Calculations on the Zr-Pd-Ag compound Zr2Pd9Ag (space group P4/mmm, #123) with r2SCAN yield a mean Bader charge (Zr) of 1.82 e, a mean Bader charge (Pd) of -0.42 e and a mean Bader charge (Ag) of 0.10 e.
With r²SCAN+rVV10, we obtain for C14H7N3O6 (space group P2/c, #13) a mean Bader charge (C) of 0.29 e, a mean Bader charge (H) of 0.12 e, a mean Bader charge (O) of -0.72 e and a mean Bader charge (N) of -0.17 e.
With r2SCAN, we obtain for K3BF6 (space group Cmc21, #36) a mean Bader charge (K) of 0.89 e, a mean Bader charge (B) of 2.52 e and a mean Bader charge (F) of -0.87 e.
Calculations on Cs3YF6 (space group I4/mmm) with r2SCAN yield a mean Bader charge (Cs) of 0.92 e, a mean Bader charge (Y) of 2.36 e and a mean Bader charge (F) of -0.85 e.
Calculations on AgHg2BSe4 (space group I-4) with r²SCAN+rVV10 yield a mean Bader charge (Ag) of 0.31 e, a mean Bader charge (Hg) of 0.43 e, a mean Bader charge (B) of 0.85 e and a mean Bader charge (Se) of -0.50 e.
With r2SCAN, we obtain for the Ba-Mg-Pd compound BaMgPd (space group Pnma, #62) a mean Bader charge (Ba) of 1.09 e, a mean Bader charge (Mg) of 1.14 e and a mean Bader charge (Pd) of -2.23 e.
Calculations on Nb2Au (space group I4/mmm) with r2SCAN yield a mean Bader charge (Nb) of 0.47 e and a mean Bader charge (Au) of -0.93 e.
With r2SCAN, we obtain for ZrHfSbAs (space group P63mc, #186) a mean Bader charge (Hf) of 1.60 e, a mean Bader charge (Zr) of 1.54 e, a mean Bader charge (Sb) of -1.33 e and a mean Bader charge (As) of -1.81 e.
Calculations on the Nb-Rh-Pd compound Nb5Rh4Pd (space group P4/mmm, #123) with r2SCAN yield a mean Bader charge (Nb) of 1.00 e, a mean Bader charge (Rh) of -1.03 e and a mean Bader charge (Pd) of -0.91 e.
With r²SCAN+rVV10, we obtain for the tin bismuth antimonide Sn4BiSb5 (space group I4/mmm, #139) a mean Bader charge (Sn) of 0.36 e, a mean Bader charge (Bi) of 0.26 e and a mean Bader charge (Sb) of -0.34 e.
Calculations on CrRb2I2Cl2 (space group Cmce, #64) with r²SCAN+U+rVV10 yield a mean Bader charge (Rb) of 0.84 e, a mean Bader charge (Cr) of 1.28 e, a mean Bader charge (I) of -0.70 e and a mean Bader charge (Cl) of -0.78 e.
Calculations on the rhodium phosphide Rh3P2 (space group P-4m2, #115) with r2SCAN yield a mean Bader charge (Rh) of 0.00 e and a mean Bader charge (P) of -0.01 e.